Calculated properties

Within r2SCAN meta-GGA, the Σ51 (117)[1-10] symmetric tilt grain boundary in rock-salt TiC is found to have a smallest distance between two C atoms of 1.39 Å, a shortest C–Ti interatomic distance of 1.99 Å and a smallest distance between two Ti atoms of 2.87 Å.

Within optB88-vdW//rev-vdW-DF2, RuO3 adsorbed on Ru(0001) with an I precoverage of 5.9 nm⁻² (1.02 nm² cell) (remark: the same calculation in rev-vdW-DF2 missed its lab check on clean surfaces) is found to have an adsorbate binding energy (negative = attractive) of -2.92 eV and a ΔE_ads relative to the clean surface (positive = weaker adsorption) of 1.96 eV.

HNMe2 adsorbed on Ir(111), with a quarter layer of O in fcc hollows (2×2) (coverage 0.98 per nm², intact) was studied in r2SCAN+rVV10, where its shortest adsorbate–surface N–Ir distance equals 2.20 Å and its largest change in carbon-nitrogen bond length on adsorption equals 0.032 Å.

A surface Mo atom (bonded to O and 10 Mo, and to F and N of the adsorbate; 1.1 Å below the adsorbate-free surface's top heavy atom) beside reacted NF3 (split into N (on Mo) and 3 × F (on Mo)) on O(2×1)/Mo(110) with threefold-hollow adsorption at θ_O = 0.5 (coverage 0.89 per nm²) was studied in RPBE ΔSCF on r2SCAN+rVV10 geometries (remark: its lab check passed, but had no case like this; other products may be lower), where its binding energy Eb of the molybdenum 3d5/2 level with respect to the Fermi energy after calibration to one experimental line equals 228.26 eV and its Mo 3d5/2 chemical shift referenced to the substrate's own Mo 3d5/2 line equals 0.36 eV.